[r2SCAN+D3(BJ)] HfSnZrSe₅Te [Cm, monoclinic]: electronic density of states near the Fermi level (within about 0.4 eV) = 0.143 states/eV per atom, maximum zone-centre phonon frequency ω_max of the modelled cell = 240.2 cm^-1, mixing energy relative to Hf₂ZrSe₅Te and Sn₂ZrSe₅Te in the Cm structure = 19.20 meV atom⁻¹
[DFT (LDA)] MgIr₃ [Imm2, orthorhombic]: electronic density of states near the Fermi level (within about 0.4 eV) = 0.559 states/eV per atom
[DFT-PBEsol] NbCo₂Ga [I4/mmm, tetragonal]: electronic density of states near the Fermi level (within about 0.4 eV) = 0.502 states/eV per atom, spin polarization near EF = 12.37 %, maximum zone-centre phonon frequency ω_max of the modelled cell = 252.7 cm^-1, highest spin magnetic moment among all atomic sites = 1.012 Bohr magnetons
[DFT-r2SCAN] CoAlRuCu [I4/mmm, tetragonal]: electronic density of states near the Fermi level (within about 0.4 eV) = 0.609 states/eV per atom, spin polarization near EF = -20.73 %, maximum zone-centre phonon frequency ω_max of the modelled cell = 332.9 cm^-1, highest spin magnetic moment among all atomic sites = 1.782 Bohr magnetons
[optPBE-vdW] Y₂Pd₂CdHgGe₄ [C222, orthorhombic]: electronic density of states near the Fermi level (within about 0.4 eV) = 0.307 states/eV per atom
[DFT-r2SCAN] FeRh2In [R-3m] (remark: not the ground state): electronic density of states near the Fermi level (within about 0.4 eV) = 0.592 states/eV per atom, maximum zone-centre phonon frequency ω_max of the modelled cell = 215.2 cm^-1, highest spin magnetic moment among all atomic sites = 3.552 Bohr magnetons
[DFT (LDA)] ZrNi3 [Fmmm]: electronic density of states near the Fermi level (within about 0.4 eV) = 0.898 states/eV per atom
[DFT-HSE06] HfTiB₄ [P6/mmm, hexagonal], superlattice with 2/2 periodicity (remark: doubtful: the average over energy may be far from the value at the Fermi level itself, and can even change the other way): electronic density of states near the Fermi level (within about 0.4 eV) = 0.093 states/eV per atom
[rVV10] Hf₂TaVS₄Se₄ [C2/m, monoclinic]: electronic density of states near the Fermi level (within about 0.4 eV) = 0.404 states/eV per atom, spin polarization near EF = 57.57 %, GH = 24.22 GPa, modulus of elasticity (Hill average) = 59.71 GPa, maximum zone-centre phonon frequency ω_max of the modelled cell = 320.1 cm^-1, highest spin magnetic moment among all atomic sites = 1.588 Bohr magnetons
[DFT-PBEsol] Co₆In₂CN [Fm3̄m, cubic]: electronic density of states near the Fermi level (within about 0.4 eV) = 0.859 states/eV per atom, spin polarization near EF = -19.20 %, GH = 104.7 GPa, modulus of elasticity (Hill average) = 272.5 GPa, maximum zone-centre phonon frequency ω_max of the modelled cell = 683.6 cm^-1, highest spin magnetic moment among all atomic sites = 0.732 Bohr magnetons
[DFT-HSE06] GdCoGe3 [Fmm2]: electronic density of states near the Fermi level (within about 0.4 eV) = 0.241 states/eV per atom, spin polarization near EF = -0.29 %, highest spin magnetic moment among all atomic sites = 7.106 Bohr magnetons
[DFT-HSE06] Au₂Ag₈InSb [C2/m, monoclinic] (remark: doubtful): electronic density of states near the Fermi level (within about 0.4 eV) = 0.213 states/eV per atom
[vdW-DF-cx] Y₆Zn₃AlGa₂ [Immm, orthorhombic]: electronic density of states near the Fermi level (within about 0.4 eV) = 0.643 states/eV per atom
[DFT-PBEsol] Ti₃Ru₂PtFe₃Al₃ [Imm2, orthorhombic]: electronic density of states near the Fermi level (within about 0.4 eV) = 0.755 states/eV per atom, GH = 111.0 GPa, modulus of elasticity (Hill average) = 284.3 GPa, maximum zone-centre phonon frequency ω_max of the modelled cell = 370.4 cm^-1, mixing energy relative to TiRuFeAl and TiPtFeAl in the F4̄3m structure = -55.56 meV atom⁻¹, Poisson's ratio νH in the Hill approximation = 0.280
[vdW-DF-C09] Sc₃Ti₂GaCo₆ [Immm, orthorhombic]: electronic density of states near the Fermi level (within about 0.4 eV) = 0.713 states/eV per atom, spin polarization near EF = 10.77 %, highest spin magnetic moment among all atomic sites = 0.308 Bohr magnetons
[DFT-PBEsol] SnGe3 [Cm]: electronic density of states near the Fermi level (within about 0.4 eV) = 0.068 states/eV per atom, maximum zone-centre phonon frequency ω_max of the modelled cell = 269.3 cm^-1